TaMoZn4 (F-43m) / SevenNet-0 (machine-learned potential) / energy of formation: -0.05 eV/atom
HfZr3S8 (Pm, #6) / rVV10 / energy of formation: -1.70 eV/atom
rhombohedral BTO / r2SCAN / energy of formation: -3.46 eV/atom; vs observed: BaTiO3 (P4mm): formation enthalpy -3.448 eV/atom (298 K)
LiSr2PO (P4/mmm) / WC (remark: doubtful: it includes the strain energy of another functional's geometry) / energy of formation: -1.66 eV/atom
Ag2CuPS4 (I-4, #82) / RPA@r2SCAN / energy of formation: -0.35 eV/atom
WNiB (Cmcm, #63) / PET-OMat-S (machine-learned potential) / energy of formation: -0.30 eV/atom
InAlS2 (I4/mcm) / AM05 / energy of formation: -0.82 eV/atom
LiRuF6 (R-3, #148) / HSE06 / energy of formation: -2.23 eV/atom
Ce2Ru2Zn (Immm, #71) / HSE06 / energy of formation: -0.49 eV/atom
Au6TeSe6 (R-3m, #166) / SevenNet-l3i5 (machine-learned potential) / energy of formation: 0.04 eV/atom
La2AlPtGe2 (Pc, #7) / PET-OMAD-S (machine-learned potential) / energy of formation: -0.91 eV/atom
Hf2PtPd (Amm2) / optB88-vdW (remark: doubtful: it includes the strain energy of another functional's geometry) / energy of formation: -0.94 eV/atom
Mg3Hg3S4Te2 (P3m1, #156) / LDA / energy of formation: -0.63 eV/atom
LaPd2Al3 (P6/mmm) / rMS-RPBEl / energy of formation: -0.88 eV/atom
HfZrN2 (P-3m1, #164) / optB88-vdW / energy of formation: -2.05 eV/atom
NbSnSSe3 (P3m1, #156) / r2SCAN+rVV10 / energy of formation: -0.70 eV/atom